DFT results

- Sn2S3Se [P3m1]: rev-vdW-DF2 density of states N(E) averaged over approximately EF ± 0.2 eV 0.393 states/eV per atom
- Hf3S4Se2, 2D form: DFT-PBEsol electron affinity (EA) 5.05 eV
- orthorhombic LaScAl2O6 [Imm2]: DFT-PBEsol average electron effective mass 1.59 m0
- triclinic CuAlPt2F12 [P-1]: WC calculated band-gap energy 0.73 eV
- SnPb3S4 [Cmmm]: DFT-PBEsol cell length a 8.294 Å, cell length b 11.72 Å, unit-cell edge length c 4.145 Å, density 7.156 g/cm³, avg. NN distance rNN 2.914 Å, shortest S nearest-neighbour distance 2.896 Å
- MgPbSe2 [R3m]: DFT (LDA) average electron effective mass 0.50 m0
- monoclinic SiGe2N4 [P2_1/m]: PBE+D3 calculated lowest direct band-gap energy E_dir 2.885 eV
- Ge2ZrTiO6 [I4mm]: mBJ average electron effective mass 0.46 m0